DFT results

MgCd3SeTe3 in Pmm2 was studied in HSE06, where its calculated minimum direct band gap equals 1.737 eV.

Within MACE-MPA-0 (machine-learned potential), intermetallic CrCu5 in P4/mmm (remark: not the ground state) is found to have a G_VRH of 36.66 GPa, a polycrystalline Young's modulus (Hill) of 100.2 GPa, an elastic constant C11 of 205.2 GPa, an elastic constant C12 of 49.96 GPa, an elastic constant C13 of 110.0 GPa and an elastic constant C33 of 195.0 GPa.

Within PBEsol, cerium cobalt phosphide (CeCo2P2) in I4/mmm is found to have a mean separation ⟨d⟩ between cobalt and its 4 closest neighbors of 2.234 Å.

Within MACE-MPA-0 (machine-learned potential), Ca2BiNbO6 in R-3 is found to have a bulk modulus B_0 of 121 GPa.

SrMg2TeO6 in R-3 (at 2.5 GPa) was studied in r2SCAN, where its dilatation ΔV/V equals -1.796 %.

Within WC, SnPbGeTe3 in Cc (remark: doubtful) is found to have a harmonic average of the effective mass of holes over crystal directions of 0.133 mₑ.

Ag2ZnSiS2Se2 in Fmm2 (using the Ag2CdSiS2Se2 cell parameters) was studied in PBEsol (remark: without LO-TO splitting), where its highest optical phonon frequency at Γ equals 424 cm^-1.

BaMgYWO6 in Cm was studied in HSE06, where its ΔH_f equals -2.7 eV per atom.